[r²SCAN] baddeleyite-type hafnium oxide, bismuth atom occupying a hafnium lattice site, charge -1, atom: O with 3 Hf at 2.11 to 2.20 Å and 1 Bi at 2.43 Å, 2.4 Å from the defect: QTAIM atomic charge of O in the ground state = -1.34 e, change in O Bader charge relative to the perfect crystal = 0.01 e
[r2SCAN on r2SCAN+rVV10 geometries] a-SiO2 (4.1 OH/nm²), surface O atom (bonded to Si, and to Si of the adsorbate; 0.4 Å below the adsorbate-free surface's top heavy atom) beside the adsorbed product of the step O-Si(nPr)Cl2* + H2O → O-Si(nPr)Cl(OH)* + HCl (earlier: Si(nPr)Cl3 binds at O-H and loses Cl as HCl), adsorbed at a surface density of 0.69 × 10¹⁴ per cm² (remark: one small patch, and a learned potential made the glass; the surface is metastable, as it has a lower form; the product may have lower forms): Q_Bader of O (ground state) = -1.62 e, atoms-in-molecules (AIM) charge on O with the core vacancy present and its charge counted = -0.91 e
[r²SCAN] wurtzite zinc oxide, lead atom occupying a zinc lattice site, charge 0, atom: O with 4 Zn at 1.98 to 2.00 Å, 3.3 Å from the defect: QTAIM atomic charge of O in the ground state = -1.28 e, change in O Bader charge relative to the perfect crystal = -0.01 e
[r²SCAN] sapphire (alumina), oxygen vacancy adjacent to a germanium atom occupying an aluminum lattice site, in the q = +1 charge state: average net Bader charge of 2 oxygen atoms at a distance of 2.8 Å from the defect centre = -1.69 e, Bader partial charge q on one oxygen atom lying 2.9 Å from the defect center = -1.68 e, q_Bader(O) for one atom 3.1 Å from the defect center (lower of 2 distinct values at this distance) = -1.70 e, partial charge q from Bader analysis of one O atom 3.1 Å away from the defect center, the higher in signed value of 2 types there = -1.63 e, Bader partial charge q on one oxygen atom lying 3.2 Å from the defect center = -1.69 e, Bader partial charge q on one oxygen atom lying 3.4 Å from the defect center = -1.68 e
[r²SCAN] monoclinic InGaZnO4 (IGZO) (P2/m, #10), gallium antisite on the indium site, Ga and Zn ordered in rows, charge 0, on the In site with 6 O at 2.17 to 2.23 Å, atom: O with 2 Ga at 1.94 to 2.12 Å and 2 In at 2.22 Å, 2.1 Å from the defect: QTAIM atomic charge of O in the ground state = -1.30 e, change in O Bader charge relative to the perfect crystal = 0.00 e
[r²SCAN] cassiterite (tin dioxide), zinc atom occupying a tin lattice site adjacent to an antimony atom occupying a tin lattice site, charge -1, atom: O with 1 Sb at 1.94 Å, 1 Sn at 2.04 Å and 1 Zn at 2.18 Å, 1.9 Å from the defect: QTAIM atomic charge of O in the ground state = -1.27 e, change in O Bader charge relative to the perfect crystal = 0.02 e
[r²SCAN] antiferrodistortive strontium titanate, hydrogen in an interstitial position, in the q = +1 charge state: average net Bader charge of 4 oxygen atoms at a distance of 2.9 Å from the defect centre = -1.30 e, Bader partial charge q on one oxygen atom lying 3.3 Å from the defect center = -1.28 e, average net Bader charge of 2 strontium atoms at a distance of 3.4 Å from the defect centre = 1.64 e, Bader partial charge q on one oxygen atom lying 3.4 Å from the defect center = -1.29 e, Bader partial charge q on one oxygen atom lying 3.5 Å from the defect center = -1.29 e, Bader partial charge q on one oxygen atom lying 3.9 Å from the defect center = -1.27 e